compound, symmetry, method, atomic volume [A^3/atom]
AlAsBi₃In₃, Pmm2, r2SCAN meta-GGA, 34.0
ordered Mg₀.₇₅Zn₀.₂₅SiAs₂, P1, r2SCAN meta-GGA, 23.0